Simulation summary

Task: estimate the HSE06 on r2SCAN geometries result for InGaZnO$_4$ (R3m) containing 1.4×10²¹ cm⁻³ of Mn_In defects (11.1% of In sites) (crystal with Ga and Zn in separate layers, periodic array of neutral dopants, at the undoped r2SCAN lattice, no spin-orbit coupling) (remark: not checked against measurements).
Answer: calculated mean energy of the in-gap dopant band (majority spin, VBM = 0) 0.71 eV, calculated energy of the in-gap impurity band bottom in the majority-spin channel with respect to the valence band edge 0.65 eV, calculated upper edge of the majority-spin impurity band in the gap, measured from the valence band maximum 0.77 eV, proportion of majority-spin in-gap impurity band states occupied by electrons 100 %, degree of localisation on Mn of the majority-spin impurity band in the gap 39 % and proportion of the impurity-induced majority-spin gap states on the manganese atom's nearest neighbours 47 %

Q: What does TASK on r2SCAN geometries give for AlN:Sn (P63mc, [Sn] = 1.3×10²¹ cm⁻³, 2.78% of Al sites) (periodic array of neutral dopants, at the undoped r2SCAN lattice, no spin-orbit coupling) (remark: not checked against measurements)?
A: The calculated mean energy of the in-gap dopant band (majority spin, VBM = 0) is 3.97 eV, the calculated energy of the in-gap impurity band bottom in the majority-spin channel with respect to the valence band edge is 3.81 eV, the calculated upper edge of the majority-spin impurity band in the gap, measured from the valence band maximum is 4.04 eV, the proportion of majority-spin in-gap impurity band states occupied by electrons is 100 %, the degree of localisation on Sn of the majority-spin impurity band in the gap is 31 % and the proportion of the impurity-induced majority-spin gap states on the tin atom's nearest neighbours is 55 %.

Task: estimate the TASK on r2SCAN geometries result for GaAlAs$_2$ (space group P-4m2) with 12.5% of the Ga atoms replaced by C (1.4×10²¹ cm⁻³) (ordered alloy, periodic array of neutral dopants, at the undoped r2SCAN lattice, no spin-orbit coupling) (remark: not checked against measurements; its carriers are neither clearly free nor bound).
Answer: calculated mean energy of the in-gap dopant band (majority spin, VBM = 0) 1.31 eV, calculated energy of the in-gap impurity band bottom in the majority-spin channel with respect to the valence band edge 0.72 eV, calculated upper edge of the majority-spin impurity band in the gap, measured from the valence band maximum 1.46 eV, proportion of majority-spin in-gap impurity band states occupied by electrons 86 %, degree of localisation on C of the majority-spin impurity band in the gap 22 % and proportion of the impurity-induced majority-spin gap states on the carbon atom's nearest neighbours 40 %

Q: What does LAK on r2SCAN+rVV10 geometries give for γ-InSe (R3m) with Ge on 2% of the In sites (3.4×10²⁰ cm⁻³) (bulk layered crystal, periodic array of neutral dopants, site beside 3 Se and 1 In (in its layer's upper half, along z), at the undoped r2SCAN+rVV10 lattice, site symmetry 3m, no spin-orbit coupling) (remark: not checked against measurements; another form is close in energy, and other methods may prefer it)?
A: The calculated mean energy of the in-gap dopant band (majority spin, VBM = 0) is 0.87 eV, the calculated energy of the in-gap impurity band bottom in the majority-spin channel with respect to the valence band edge is 0.71 eV, the calculated upper edge of the majority-spin impurity band in the gap, measured from the valence band maximum is 0.90 eV, the proportion of majority-spin in-gap impurity band states occupied by electrons is 100 %, the degree of localisation on Ge of the majority-spin impurity band in the gap is 22 % and the proportion of the impurity-induced majority-spin gap states on the germanium atom's nearest neighbours is 49 %.

Task: estimate the TASK on r2SCAN+rVV10 geometries result for 2H-MoS$_2$ (P63/mmc) with a substitutional Br_S density of 5.8×10²⁰ cm⁻³ (1.56% of the S sublattice) (bulk layered crystal, periodic array of neutral dopants, at the undoped r2SCAN+rVV10 lattice, site symmetry m, no spin-orbit coupling) (remark: not checked against measurements; another form is close in energy, and other methods may prefer it).
Answer: calculated mean energy of the in-gap dopant band (majority spin, VBM = 0) 0.84 eV, calculated energy of the in-gap impurity band bottom in the majority-spin channel with respect to the valence band edge 0.78 eV, calculated upper edge of the majority-spin impurity band in the gap, measured from the valence band maximum 0.89 eV, proportion of majority-spin in-gap impurity band states occupied by electrons 99 %, degree of localisation on Br of the majority-spin impurity band in the gap 10 % and proportion of the impurity-induced majority-spin gap states on the bromine atom's nearest neighbours 61 %

Q: What does TASK on r2SCAN+rVV10 geometries give for γ-InSe (R3m) with 6.25 % of the Se atoms substituted by Cl, i.e. 1.1×10²¹ Cl per cm³ (bulk layered crystal, periodic array of neutral dopants, site beside 3 In (in its layer's upper half, along z), at the undoped r2SCAN+rVV10 lattice, no spin-orbit coupling) (remark: not checked against measurements; its carriers are neither clearly free nor bound)?
A: The calculated mean energy of the in-gap dopant band (majority spin, VBM = 0) is 1.55 eV, the calculated energy of the in-gap impurity band bottom in the majority-spin channel with respect to the valence band edge is 0.98 eV, the calculated upper edge of the majority-spin impurity band in the gap, measured from the valence band maximum is 1.82 eV, the proportion of majority-spin in-gap impurity band states occupied by electrons is 94 %, the degree of localisation on Cl of the majority-spin impurity band in the gap is 19 % and the proportion of the impurity-induced majority-spin gap states on the chlorine atom's nearest neighbours is 45 %.

Q: What does r2SCAN meta-GGA give for 4H-SiC (P63mc) doped with 7.6×10²⁰ cm⁻³ O (1.56% of the Si sublattice) (periodic array of neutral dopants, site beside 4 C (hexagonal), at the undoped r2SCAN lattice, site symmetry m, no spin-orbit coupling) (remark: not checked against measurements; another form is close in energy, and other methods may prefer it)?
A: The calculated mean energy of the in-gap dopant band (majority spin, VBM = 0) is 0.40 eV, the calculated energy of the in-gap impurity band bottom in the majority-spin channel with respect to the valence band edge is 0.34 eV, the calculated upper edge of the majority-spin impurity band in the gap, measured from the valence band maximum is 0.51 eV, the proportion of majority-spin in-gap impurity band states occupied by electrons is 100 %, the degree of localisation on O of the majority-spin impurity band in the gap is 22 % and the proportion of the impurity-induced majority-spin gap states on the oxygen atom's nearest neighbours is 41 %.

Q: What does r2SCAN meta-GGA give for InGaZnO$_4$ (R3m) containing 1.4×10²¹ cm⁻³ of Pb_In defects (11.1% of In sites) (crystal with Ga and Zn in separate layers, periodic array of neutral dopants, at the undoped r2SCAN lattice, no spin-orbit coupling) (remark: not checked against measurements; its carriers are neither clearly free nor bound)?
A: The calculated mean energy of the in-gap dopant band (majority spin, VBM = 0) is 1.44 eV, the calculated energy of the in-gap impurity band bottom in the majority-spin channel with respect to the valence band edge is 0.99 eV, the calculated upper edge of the majority-spin impurity band in the gap, measured from the valence band maximum is 1.53 eV, the proportion of majority-spin in-gap impurity band states occupied by electrons is 96 %, the degree of localisation on Pb of the majority-spin impurity band in the gap is 33 % and the proportion of the impurity-induced majority-spin gap states on the lead atom's nearest neighbours is 50 %.

Task: estimate the TASK on r2SCAN geometries result for cadmium-doped cubic BN (space group F-43m), 6.25% B-site substitution, 5.3×10²¹ cm⁻³ (periodic array of neutral dopants, at the undoped r2SCAN lattice, no spin-orbit coupling) (remark: not checked against measurements; its carriers are neither clearly free nor bound; the valence band edge is ill-defined).
Answer: calculated mean energy of the in-gap dopant band (majority spin, VBM = 0) 0.28 eV, calculated energy of the in-gap impurity band bottom in the majority-spin channel with respect to the valence band edge 0.08 eV, calculated upper edge of the majority-spin impurity band in the gap, measured from the valence band maximum 0.63 eV, proportion of majority-spin in-gap impurity band states occupied by electrons 100 %, degree of localisation on Cd of the majority-spin impurity band in the gap 19 % and proportion of the impurity-induced majority-spin gap states on the cadmium atom's nearest neighbours 43 %

Q: What does r2SCAN meta-GGA give for AlN (P63mc) with Si on 2.78% of the Al sites (1.3×10²¹ cm⁻³) (periodic array of neutral dopants, at the undoped r2SCAN lattice, site symmetry m, no spin-orbit coupling) (remark: not checked against measurements; another form is close in energy, and other methods may prefer it)?
A: The calculated mean energy of the in-gap dopant band (majority spin, VBM = 0) is 4.24 eV, the calculated energy of the in-gap impurity band bottom in the majority-spin channel with respect to the valence band edge is 4.05 eV, the calculated upper edge of the majority-spin impurity band in the gap, measured from the valence band maximum is 4.33 eV, the proportion of majority-spin in-gap impurity band states occupied by electrons is 100 %, the degree of localisation on Si of the majority-spin impurity band in the gap is 20 % and the proportion of the impurity-induced majority-spin gap states on the silicon atom's nearest neighbours is 30 %.

Q: What does TASK on r2SCAN geometries give for InAlP$_2$:Sn (P-4m2, [Sn] = 3.4×10²⁰ cm⁻³, 3.12% of In sites) (ordered alloy, periodic array of neutral dopants, at the undoped r2SCAN lattice, no spin-orbit coupling) (remark: not checked against measurements; its carriers are neither clearly free nor bound)?
A: The calculated mean energy of the in-gap dopant band (majority spin, VBM = 0) is 2.26 eV, the calculated energy of the in-gap impurity band bottom in the majority-spin channel with respect to the valence band edge is 1.99 eV, the calculated upper edge of the majority-spin impurity band in the gap, measured from the valence band maximum is 2.39 eV, the proportion of majority-spin in-gap impurity band states occupied by electrons is 71 %, the degree of localisation on Sn of the majority-spin impurity band in the gap is 26 % and the proportion of the impurity-induced majority-spin gap states on the tin atom's nearest neighbours is 41 %.